{"compound": "monoclinic C2N3Nb6O", "space_group": "Cm", "system": "-2.4% isotropic strain within the (001) plane", "method": "SevenNet-l3i5 (machine-learned potential)", "strain energy [meV atom⁻¹]": 16.61, "direction-averaged in-plane stress σ_ip (positive for tension) [GPa]": -9.438}
{"compound": "tetragonal ordered Ba0.5Sr0.5CuSF", "space_group": "P4mm", "system": "shear strain of +1.2% between the [110] and [001] directions", "method": "r2SCAN", "strain energy [meV atom⁻¹]": 0.316, "shear stress τ [GPa]": 0.472}
{"compound": "orthorhombic ordered Hf0.5Zr0.5O2", "space_group": "Pmmn", "system": "shear strain of +0.75% between the [010] and [100] directions", "method": "PET-MAD-S 1.6+D3(BJ) (machine-learned potential)", "strain energy [meV atom⁻¹]": 0.365, "shear stress τ [GPa]": 1.367}
{"compound": "calcium oxide", "system": "-0.8% isotropic strain within the (111) plane", "method": "SevenNet-l3i5 (machine-learned potential)", "strain energy [meV atom⁻¹]": 1.250, "direction-averaged in-plane stress σ_ip (positive for tension) [GPa]": -1.780}